Calculated properties

When an O atom (bonded to 2 In and 1 Zn at 1.99 to 2.08 Å) in amorphous InGaZnO4 with a low mass density of 4.75 g cm⁻³ (melt-quench model no. 7, without defects) is calculated with LAK on r2SCAN geometries (remark: such values missed their lab check; a learned potential made the glass), the nuclear quadrupole coupling constant C_Q of ¹⁷O is 4.35 MHz.